[N12] Hf2Zn (space group I4/mmm), Ti on the Hf site, on 1 of 18 sublattice sites: density of states within about 0.4 eV of the Fermi energy = 0.747 states/eV per atom
[DFT-HSE06] In3AlN2As2 (space group Cm), Ge on the In site (next to 1 N), on 1 of 12 sublattice sites: density of states within about 0.4 eV of the Fermi energy = 0.070 states/eV per atom
[LDA (VWN)] Ti2CAs (space group P63/mmc): density of states within about 0.4 eV of the Fermi energy = 0.567 states/eV per atom
[r2SCAN+rVV10] Fe3Co4Ge (space group P4/mmm): density of states within about 0.4 eV of the Fermi energy = 0.326 states/eV per atom, electron spin polarization in an energy window around EF = -7.34 %, largest on-site spin moment = 3.158 Bohr magnetons
[DFT-HSE06] full-Heusler LiRhGa2, Fe on the Rh site, on 1 of 8 sublattice sites: density of states within about 0.4 eV of the Fermi energy = 0.304 states/eV per atom, electron spin polarization in an energy window around EF = -3.32 %, largest on-site spin moment = 2.842 Bohr magnetons
[GAM] WMoAl10 (space group P312), Sn substituting for Al (site 1 of 5), 1 in 30: density of states within about 0.4 eV of the Fermi energy = 0.214 states/eV per atom
[DFT-r2SCAN] CoAl2 (space group P4/mmm), neutral Al interstitial, simulation box of 24 atoms: density of states within about 0.4 eV of the Fermi energy = 0.457 states/eV per atom
[r2SCAN+SOC] LaAl2Si2 (space group I4/mmm), neutral missing La atom, simulation box of 45 atoms: density of states within about 0.4 eV of the Fermi energy = 0.390 states/eV per atom
[DFT-r2SCAN] Ru2Pd2SbAs (space group P-4m2): density of states within about 0.4 eV of the Fermi energy = 0.548 states/eV per atom, isotropic shear modulus μ (Hill approximation) = 56.51 GPa, aggregate Young's modulus Y (VRH) = 152.9 GPa, mixing energy relative to RuPdSb and RuPdAs in the F-43m structure = 9.066 meV per atom, ν (Hill average) = 0.353, polycrystalline P-wave velocity = 5.025 km s⁻¹
[HSE06+D3(BJ)] TiHfTaSe6 (space group P3m1), neutral H in an interstitial position, simulation box of 36 atoms: density of states within about 0.4 eV of the Fermi energy = 0.299 states/eV per atom
[DFT-r2SCAN] ordered Sn0.6Ge0.4 (space group Cm): density of states within about 0.4 eV of the Fermi energy = 0.077 states/eV per atom
[BEEF-vdW] CaCuO2 (space group Cmmm), neutral missing Cu atom (4-fold site), simulation box of 32 atoms: density of states within about 0.4 eV of the Fermi energy = 0.292 states/eV per atom
[rMS-RPBEl] 2H-NbS2: density of states within about 0.4 eV of the Fermi energy = 0.694 states/eV per atom
[DFT-PBEsol] D022 TaAl3, Na on the Ta site, on 1 of 9 sublattice sites: density of states within about 0.4 eV of the Fermi energy = 0.221 states/eV per atom
[DFT-r2SCAN] Hf4NbMoC6 (space group Amm2): density of states within about 0.4 eV of the Fermi energy = 0.411 states/eV per atom
[DFT-r2SCAN] Zr2PtNi3Si4 (space group P-4m2), neutral missing Ni atom (4-fold site), simulation box of 40 atoms: density of states within about 0.4 eV of the Fermi energy = 0.382 states/eV per atom
[optB88-vdW] ZrTi3Sb2P2 (space group P3m1): density of states within about 0.4 eV of the Fermi energy = 0.459 states/eV per atom
[DFT-HSE06] Ag4Zn2Al (space group Cmmm) (remark: doubtful): density of states within about 0.4 eV of the Fermi energy = 0.235 states/eV per atom
[DFT (LDA)] ordered ZrIn0.5Al0.5 (space group I-4m2), Cd on the In site, 11.1% Cd-doped: density of states within about 0.4 eV of the Fermi energy = 0.679 states/eV per atom
[r2SCAN+SOC] Mg2Rh3Si (space group Cmmm), neutral missing Mg atom (next to 6 Mg and 8 Rh), simulation box of 36 atoms: density of states within about 0.4 eV of the Fermi energy = 0.291 states/eV per atom
[r2SCAN+rVV10] L10 TiAl, Pb on the Ti site, on 1 of 16 sublattice sites: density of states within about 0.4 eV of the Fermi energy = 0.739 states/eV per atom
[DFT-PBEsol] CoNi3Cu2Al6 (space group Amm2): density of states within about 0.4 eV of the Fermi energy = 0.392 states/eV per atom
[DFT-r2SCAN] La3Pt7Ag2 (space group C2/m), neutral missing Ag atom, simulation box of 36 atoms: density of states within about 0.4 eV of the Fermi energy = 0.505 states/eV per atom
[DFT-PBEsol] Ti2ZnN MAX phase, Ta on the Ti site, on 1 of 16 sublattice sites: density of states within about 0.4 eV of the Fermi energy = 0.533 states/eV per atom
[DFT-PBEsol] Co11Pd3 (space group P3m1): density of states within about 0.4 eV of the Fermi energy = 0.942 states/eV per atom, electron spin polarization in an energy window around EF = -54.79 %, largest on-site spin moment = 1.783 Bohr magnetons
[BLYP] SrLaNiO4 (space group Cmcm), Ti on the La site, on 1 of 4 sublattice sites: density of states within about 0.4 eV of the Fermi energy = 0.203 states/eV per atom, electron spin polarization in an energy window around EF = 4.76 %, total spin magnetic moment of the cell = 4.241 Bohr magnetons, largest on-site spin moment = 1.093 Bohr magnetons
[DFT-PBEsol] YCuP (space group P63/mmc), neutral Y interstitial, simulation box of 24 atoms: density of states within about 0.4 eV of the Fermi energy = 0.345 states/eV per atom
[DFT-PBEsol] Sc2Ir (space group Fd-3m), Ru on the Ir site, on 1 of 8 sublattice sites: density of states within about 0.4 eV of the Fermi energy = 0.805 states/eV per atom
[DFT-PBEsol] D03 Fe3Ga (space group Fm-3m), As on the Fe site (next to 4 Fe and 4 Ga), on 1 of 24 sublattice sites: density of states within about 0.4 eV of the Fermi energy = 0.887 states/eV per atom, electron spin polarization in an energy window around EF = -27.72 %, largest on-site spin moment = 2.416 Bohr magnetons
[DFT-HSE06] Ta6WC7 (space group C2/m), neutral missing W atom, simulation box of 56 atoms: density of states within about 0.4 eV of the Fermi energy = 0.250 states/eV per atom
[DFT-HSE06] WFeCo2 (space group P4/mmm), Zn on the Fe site, on 1 of 8 sublattice sites: density of states within about 0.4 eV of the Fermi energy = 0.280 states/eV per atom
[DFT-HSE06] NbW2S3Se3 (space group P3m1), neutral W vacancy (site 2 of 2), 36-atom cell (remark: doubtful: the cells may differ in a second way, such as a distortion that only some of them made, so their differences needn't come from the stated change): density of states within about 0.4 eV of the Fermi energy = 0.350 states/eV per atom